CsEuAg2Te4 [P4mm] / r2SCAN+rVV10 / field gradient Vzz (Cs) -4.55 ×10²¹ V/m² / field gradient's asymmetry (Cs) 0.00 / quadrupole coupling size (Cs) 0.378 MHz / highest NQR line (Cs) 0.081 MHz / field gradient Vzz (Ag) -3.51 ×10²¹ V/m² / field gradient's asymmetry (Ag) 0.94
C6H5O7PSSn2 [P-1] / r2SCAN+rVV10 / field gradient Vzz (P) -2.25 ×10²¹ V/m² / field gradient's asymmetry (P) 0.58 / field gradient Vzz (S) -1.88 ×10²¹ V/m² / field gradient's asymmetry (S) 0.97 / quadrupole coupling size (S) 3.15 MHz / highest NQR line (S) 1.81 MHz
MnCdRbCl5 [#15] / r2SCAN+U+rVV10 / field gradient Vzz (Rb) 4.05 ×10²¹ V/m² / field gradient's asymmetry (Rb) 0.34 / quadrupole coupling size (Rb) 13.1 MHz / highest NQR line (Rb) 6.66 MHz / field gradient Vzz (Cd) -8.50 ×10²¹ V/m² / field gradient's asymmetry (Cd) 0.36
SnLa2N [#66] / r2SCAN+rVV10 / field gradient Vzz (La) 23.3 ×10²¹ V/m² / field gradient's asymmetry (La) 0.65 / quadrupole coupling size (La) 116 MHz / highest NQR line (La) 23.7 MHz / field gradient Vzz (Sn) -19.2 ×10²¹ V/m² / field gradient's asymmetry (Sn) 0.64
NpK3Sb2Te6 [#12] / r2SCAN+rVV10 / field gradient Vzz (Sb) -2.18 ×10²¹ V/m² / field gradient's asymmetry (Sb) 0.04 / quadrupole coupling size (Sb) 28.6 MHz / highest NQR line (Sb) 8.57 MHz
RhNi3Y2 [#166] / r²SCAN / field gradient Vzz (Rh) -9.90 ×10²¹ V/m² / field gradient's asymmetry (Rh) 0.00
Ti2LaO5 [#59] / r2SCAN+U / field gradient Vzz (La) -18.8 ×10²¹ V/m² / field gradient's asymmetry (La) 0.82 / quadrupole coupling size (La) 93.5 MHz / highest NQR line (La) 18.6 MHz / field gradient Vzz (Ti) 4.87 ×10²¹ V/m² / field gradient's asymmetry (Ti) 0.46
Sc2MgAl [P4/mmm] / r²SCAN / field gradient Vzz (Sc) 0.41 ×10²¹ V/m² / field gradient's asymmetry (Sc) 0.00 / quadrupole coupling size (Sc) 2.19 MHz / highest NQR line (Sc) 0.469 MHz / field gradient Vzz (Mg) -0.72 ×10²¹ V/m² / field gradient's asymmetry (Mg) 0.00
TlF [#129] / r2SCAN+rVV10 / field gradient Vzz (Tl) -14.9 ×10²¹ V/m² / field gradient's asymmetry (Tl) 0.00 / field gradient Vzz (F) 0.75 ×10²¹ V/m² / field gradient's asymmetry (F) 0.00
Hf3GeC2 [#194] / r²SCAN / field gradient Vzz (Ge) -19.9 ×10²¹ V/m² / field gradient's asymmetry (Ge) 0.00 / quadrupole coupling size (Ge) 94.4 MHz / highest NQR line (Ge) 15.7 MHz / field gradient Vzz (C) 0.33 ×10²¹ V/m² / field gradient's asymmetry (C) 0.00
Pt3PdCa2 [#166] / r²SCAN / field gradient Vzz (Ca) -0.21 ×10²¹ V/m² / field gradient's asymmetry (Ca) 0.00 / quadrupole coupling size (Ca) 0.211 MHz / highest NQR line (Ca) 0.045 MHz / field gradient Vzz (Pd) -11.5 ×10²¹ V/m² / field gradient's asymmetry (Pd) 0.00
PtTi2N [#63] / r²SCAN / field gradient Vzz (N) 0.83 ×10²¹ V/m² / field gradient's asymmetry (N) 0.15 / quadrupole coupling size (N) 0.408 MHz / highest NQR line (N) 0.321 MHz